Computed values

Calculations on Ba₂Pt₇Al₁₂ in P6̄ with DFT-r2SCAN yield a reflectance (450 nm) of 45 %, a reflectance (550 nm) of 50 %, a reflectance (633 nm) of 57 % and a reflectance (650 nm) of 57 %.

With DFT-r2SCAN, we obtain for KLiPO₃F·H₂O in P2₁/c a quadrupole coupling size (Li) of 0.070 MHz, a highest NQR line (Li) of 0.037 MHz, a field gradient Vzz (P) of 8.58 ×10²¹ V/m², a field gradient's asymmetry (P) of 0.10, a field gradient Vzz (F) of 16.4 ×10²¹ V/m² and a field gradient's asymmetry (F) of 0.04.

With DFT-r2SCAN, we obtain for Ag₆AuSn in Pmm2 a mean Bader charge (Ag) of 0.01 e, a mean Bader charge (Au) of -0.38 e and a mean Bader charge (Sn) of 0.30 e.

Calculations on BaPd₃P₂ in C2/m with DFT-r2SCAN yield a resistivity times mean free path along worst axis of 43.5 ×10⁻¹⁶ Ω m².

With r²SCAN+rVV10, we obtain for La₂Pa₂Se₇ in Imm2 a calculated band gap with spin-orbit coupling of 0.00 eV.

With DFT-HSE06, we obtain for CsNiF3 in R-3m a calculated band gap of 6.10 eV.

With r²SCAN+rVV10, we obtain for C₂H₁₈N₈O₈P₂ in P1̄ a calculated band gap of 5.57 eV.

With DFT-HSE06, we obtain for FrLiCm₂O₄ in Cmcm a calculated band gap of 4.00 eV.